Simulation summary

| compound | space group | functional | a-axis length [Å] | unit-cell parameter b [Å] | cell length c [Å] | density [g/cc] | average nearest-neighbor distance ⟨d_NN⟩ [Å] | average distance from Pd to its 3 nearest neighbors [Å] |
|---|---|---|---|---|---|---|---|---|
| La₃Pd₄Ga₄ | Immm | DFT-PBEsol | 3.982 | 4.417 | 25.95 | 8.159 | 2.706 | 2.529 |